Calculated properties

With BEEF-vdW on rescaled rev-vdW-DF2 geometries, we obtain for O in place of one Si atom 0.6 Å below the Co/Si-terminated CoSi(100) surface (O relaxes off the site) (remark: the same calculation in rev-vdW-DF2 missed its lab check on pure metals; the clean slab may be magnetic) a substitutional formation energy E_f (μ_O from gaseous H2O minus H2, μ_Si from bulk solid Si) of 1.82 eV.
Calculations on a single Sn_Mo defect on a site 2.3 Å under the stepped (321) surface of Mo with RPBE on rescaled rev-vdW-DF2 geometries (remark: the same calculation in rev-vdW-DF2 missed its lab check on pure metals) yield an E_f(Sn_Mo) with μ_Sn from solid α-Sn and μ_Mo from solid Mo of 1.05 eV and an energy change on moving the impurity to this site from an equivalent site 4.0 Å below the surface of 0.22 eV.
With RPBE on rescaled rev-vdW-DF2 geometries, we obtain for bromine substituting for a single nickel atom 4.4 Å beneath the nickel-terminated (100) surface of delta-Ni2Si (b < a < c setting) (remark: the same calculation in rev-vdW-DF2 missed its lab check on pure metals; the clean slab may be magnetic; metastable, as a structure with a displaced host atom lies over 1 eV lower) a substitution energy with Br referenced to HBr(g) − ½ H2(g) and Ni to ferromagnetic bulk Ni of 5.73 eV.
With rev-vdW-DF2, we obtain for Mg in place of one Si atom 4.6 Å below the Si-terminated NiSi2(111) surface (remark: this method missed its lab check on pure metals) a substitution energy of Mg for Si relative to bulk Mg and bulk Si of -0.37 eV.
With RPBE on rescaled rev-vdW-DF2 geometries, we obtain for In in place of one Ru atom 0.7 Å below the Ru(10-10) surface (In relaxes off the site) (remark: the same calculation in rev-vdW-DF2 missed its lab check on pure metals) an In-on-Ru defect formation energy E_f (chemical potentials: gas-phase InH3 − 3/2 H2 for In, elemental solid for Ru) of -2.47 eV and an energy change on moving the impurity to this site from an equivalent site 4.6 Å below the surface of -1.91 eV.
With r²SCAN+rVV10 on rescaled rev-vdW-DF2 geometries, we obtain for one Si atom filling a single Al vacancy 4.3 Å beneath the Al/Rh-terminated (110) facet of RhAl (remark: the same calculation in rev-vdW-DF2 missed its lab check on pure metals) a substitution energy of Si for Al relative to bulk Si and bulk Al of 0.81 eV.
Calculations on Mg substituting for one Al atom at a depth of 1.1 Å in Al-terminated Al3Ta(110) with r²SCAN+rVV10 on rescaled rev-vdW-DF2 geometries (remark: the same calculation in rev-vdW-DF2 missed its lab check on pure metals) yield a substitution energy of Mg for Al relative to bulk Mg and bulk Al of 0.98 eV and an energy change on moving the impurity to this site from an equivalent site 4.0 Å below the surface of -0.04 eV.
With BEEF-vdW on rescaled rev-vdW-DF2 geometries, we obtain for Pt in place of one Cu atom 3.6 Å below the Cu(100) surface (remark: the same calculation in rev-vdW-DF2 missed its lab check on pure metals) a substitution energy of Pt for Cu relative to bulk Pt and bulk Cu of -0.58 eV and an energy change on moving the impurity to this site from an equivalent site 5.4 Å below the surface of 0.01 eV.